DFT results

Compound	Symmetry	System	Functional	Remark	Result
AgCuAl3	P-3m1	Pd atom occupying an Ag lattice site, substituted fraction x = 1/8	r2SCAN meta-GGA	-	near-Fermi-level density of states (DOS, window half-width ≈ 0.4 eV) 0.257 states/eV per atom
InAlO3(100)	Pnma	10.5 Å thin film	HSE06 hybrid DFT	-	calculated lowest direct band-gap energy E_dir 3.408 eV
ZrCd3	Pm-3m	neutral C interstitial defect, 32-atom cell, Cd-rich growth conditions	PET-OMat-S (machine-learned potential)	-	ΔE_f 0.47 eV
BeAg2SnS4	I-42m	-	r2SCAN meta-GGA	-	cell parameter a 5.253 angstrom; cell length c 12.26 angstrom
tin	Pa-3	-	BEEF-vdW	-	near-Fermi-level density of states (DOS, window half-width ≈ 0.2 eV) 0.445 states/eV per atom
TaSn3S8	P-3m1	Se atom occupying a S lattice site (site 4 of 4), substituted fraction x = 1/24	DFT-LDA	doubtful: it includes the strain energy of another functional's geometry	ΔE_sub 0.38 eV
RuTlOCl4	-	neutral Ru vacancy in a sheet, 28-atom cell, from the pure elements	r2SCAN meta-GGA	-	ΔE_f 5.58 eV
Li2H6PtO6	P-3	sheet, 1L	rev-vdW-DF2	-	formation energy -1.16 eV/atom